Computed values

We ran ωB97M-V/SMD//B3LYP-D4 on the aqueous cleavage of the Si-N bond of Si(NHSiH3)2F-NHSiH3 (a cluster model of silicon nitride) by HF with H3PO4 (3 further explicit waters, etchant at 1 mol/L, its parts already together, associative path) (remark: this method missed its lab check) and found that its relative electronic energy of intermediate 4 (adduct, separated reactants = 0) is -100.3 kJ/mol, its fourth transition-state electronic energy relative to separated reactants (2×H transfer) is -98.1 kJ/mol and its fifth-intermediate (adduct) electronic energy referenced to the reactants at infinite separation is -151.2 kJ/mol.